DFT results

* Fe3Pt2Pd5 in P4/mmm: WC (remark: doubtful: it includes the strain energy of another functional's geometry) enthalpy of formation -0.08 eV per atom
* CoMnB2 in Pmc2_1, No. 26: AM05 (remark: doubtful: it includes the strain energy of another functional's geometry) enthalpy of formation -0.48 eV per atom
* Pt2Li7 in P-31m, No. 162: BEEF-vdW enthalpy of formation -0.30 eV per atom
* NbTaS in P4mm, No. 99: r2SCAN+D3(BJ) enthalpy of formation -0.79 eV per atom
* ordered Hf0.5Ti2.5Si2 in P4/m, No. 83: DFT-PBEsol enthalpy of formation -0.83 eV per atom
* Sn2CdZn3O6 in P4mm, No. 99: vdW-DF-cx (remark: doubtful: it includes the strain energy of another functional's geometry) enthalpy of formation -1.24 eV per atom
* Au3Mo4O12 in Im-3, No. 204: hybrid DFT (HSE06) (remark: doubtful: it includes the strain energy of another functional's geometry) enthalpy of formation -1.16 eV per atom
* Mg2Hg2ZnS5 in R3m: PET-OMat-S (machine-learned potential) enthalpy of formation -0.76 eV per atom
* PbCo2Mn in Fm-3m, No. 225: DFT (r2SCAN) enthalpy of formation 0.17 eV per atom
* Cd6SSeTe4 in P3m1, No. 156: DFT (r2SCAN) enthalpy of formation -0.60 eV per atom
* Pd3Bi in I4/mmm: DFT (r2SCAN) enthalpy of formation -0.24 eV per atom
* ordered ZrSe2.5S0.5 in Pm, No. 6: GAM (remark: doubtful: it includes the strain energy of another functional's geometry) enthalpy of formation -0.69 eV per atom
* Ta6SiC2 in P-6, No. 174: r2SCAN+rVV10 (remark: doubtful: it includes the strain energy of another functional's geometry) enthalpy of formation -0.22 eV per atom
* SnIn2CdAs3P in P1, No. 1: DFT (r2SCAN) enthalpy of formation -0.28 eV per atom
* Hf2ZrSn2Te10 in P-3m1: r2SCAN+D3(BJ) enthalpy of formation -0.66 eV per atom
* Cr2GaN in R3m, spins ferromagnetic: DFT-PBEsol enthalpy of formation -0.41 eV per atom
* ZnSr4Si3 in Pmm2, No. 25: N12 enthalpy of formation -0.26 eV per atom
* BiLu5Se4 in Immm, No. 71: optB88-vdW (remark: doubtful: it includes the strain energy of another functional's geometry) enthalpy of formation -1.40 eV per atom
* Sn2Hg2AsSb3 in Amm2, No. 38: SevenNet-l3i5 (machine-learned potential) enthalpy of formation 0.02 eV per atom
* ReKBr6 in R-3, No. 148: DFT (r2SCAN) enthalpy of formation -0.90 eV per atom
* TiSnSr2O6 in P4/mmm, No. 123: DFT-PBEsol enthalpy of formation -2.79 eV per atom
* Ga4Al3NAs6 in R3m: DFT (r2SCAN) enthalpy of formation -0.44 eV per atom
* LaSb2O4Cl in P4/mmm, No. 123: hybrid DFT (HSE06) (remark: doubtful: it includes the strain energy of another functional's geometry) enthalpy of formation -2.01 eV per atom
* Zr5O8 in R-3m, No. 166: WC (remark: doubtful: it includes the strain energy of another functional's geometry) enthalpy of formation -3.10 eV per atom